Simulation summary

polar orthorhombic (Pca21) Hf0.5Zr0.5O2 with La on 6.25% of the cation sites and Ta on 6.25% of the cation sites, (001) film at -2% biaxial strain, one quasi-random Hf14Zr14La2Ta2O64 cell, uniform polarization reversal with the polar and spacer layers swapping roles by DFT-PBEsol (remark: the same calculation in r2SCAN+rVV10 missed its lab check; real films switch at far lower fields) => intrinsic switching field from the maximum slope of the energy path, forward 11.1 MV/cm, theoretical intrinsic coercivity from the steepest slope of the polarization-reversal path, backward 11.5 MV/cm
bixbyite In2O3 (Ia-3), F on O's site next to a vacancy of In, on the In site with 6 O neighbours at a mean 2.19 Å, net spin 1 μB at charge -1 and 0 μB at charge -2 by HISS + one-dimensional multiphonon theory with HSE06 coupling (remark: one charge is never the lowest (negative U); the host also self-traps holes; from an extrapolated curve; other routes probably dominate; such values missed their lab check badly, and real capture can be far faster) => direct multiphonon-emission cross section for valence-band hole capture at room temperature, q = -2 2.2e-15 cm²